First-principles data

Compound & Symmetry & System & Theory & Result \\
\hline
Sc3Sn & Pm-3m & - & LDA & mean density of states in a window of roughly ±0.2 eV centred on E$_{F}$ 1.930 states/eV per atom; ⟨v$_{F}$⟩ 1.944 10⁵ m/s \\
AlScTiZr(100) surface & P4/nmm & 10.4 Å film & WC & mean density of states in a window of roughly ±0.2 eV centred on E$_{F}$ 1.322 states/eV per atom \\
Ag$_{4}$Se$_{5}$Sn & - & (001) film, about 8 Å thick, with Pb for the outermost Sn & LDA & mean density of states in a window of roughly ±0.2 eV centred on E$_{F}$ 0.696 states/eV per atom \\
CoCuNi$_{2}$(11$\bar{2}$0) surface & R$\bar{3}$m & 7.4 Å film & BEEF-vdW & mean density of states in a window of roughly ±0.2 eV centred on E$_{F}$ 1.137 states/eV per atom; spin polarization near E$_{F}$ -69.59 %; max. atomic spin moment m$_{s}$ 1.911 Bohr magnetons \\
Hf$_{3}$N$_{4}$Sc$_{2}$ & P$\bar{3}$m1 & - & r2SCAN+SOC & mean density of states in a window of roughly ±0.2 eV centred on E$_{F}$ 0.300 states/eV per atom \\
FeSc$_{5}$Zn$_{4}$(110) surface & P4/mmm & 9.1 Å film & HSE06 & mean density of states in a window of roughly ±0.2 eV centred on E$_{F}$ 0.489 states/eV per atom; spin polarization near E$_{F}$ -19.42 %; max. atomic spin moment m$_{s}$ 2.767 Bohr magnetons \\
CaCu2In & Pmma & - & HISS & mean density of states in a window of roughly ±0.2 eV centred on E$_{F}$ 0.314 states/eV per atom \\
TaW$_{6}$ & - & (10-10) film, about 10 Å thick ({541} on the underlying cubic axes), with Re for the outermost W & optB88-vdW & mean density of states in a window of roughly ±0.2 eV centred on E$_{F}$ 0.667 states/eV per atom \\
dimolybdenum carbide(010) surface & Pnnm & 10.4 Å film & r2SCAN & mean density of states in a window of roughly ±0.2 eV centred on E$_{F}$ 0.611 states/eV per atom \\
Rh$_{3}$Y$_{2}$Zr(10$\bar{1}$0) surface & P$\bar{3}$m1 & 8.2 Å film & HSE06 & mean density of states in a window of roughly ±0.2 eV centred on E$_{F}$ 0.392 states/eV per atom \\
RhV & P4/mmm & - & rev-vdW-DF2 & mean density of states in a window of roughly ±0.2 eV centred on E$_{F}$ 1.095 states/eV per atom; ⟨v$_{F}$⟩ 4.407 10⁵ m/s \\
IrPtZnZr(100) surface & I$\bar{4}$m2 & 4.1 Å film & r2SCAN & mean density of states in a window of roughly ±0.2 eV centred on E$_{F}$ 0.508 states/eV per atom \\
MoTa$_{5}$(10$\bar{1}$0) surface & P$\bar{3}$m1 & 4.0 Å film & r2SCAN+SOC & mean density of states in a window of roughly ±0.2 eV centred on E$_{F}$ 1.388 states/eV per atom \\
Co$_{3}$Fe$_{5}$NiPd(110) surface & P4mm & 3.8 Å film & HSE06 & mean density of states in a window of roughly ±0.2 eV centred on E$_{F}$ 0.294 states/eV per atom; spin polarization near E$_{F}$ -28.56 %; max. atomic spin moment m$_{s}$ 3.347 Bohr magnetons \\
CoCu4 & R-3m & (10-11) surface, 8.6 Å film & r2SCAN & mean density of states in a window of roughly ±0.2 eV centred on E$_{F}$ 0.409 states/eV per atom; spin polarization near E$_{F}$ -28.13 %; max. atomic spin moment m$_{s}$ 1.969 Bohr magnetons \\
MgHf2Ir3 & P4/mmm & (101) surface, 9.0 Å film & WC & mean density of states in a window of roughly ±0.2 eV centred on E$_{F}$ 0.512 states/eV per atom \\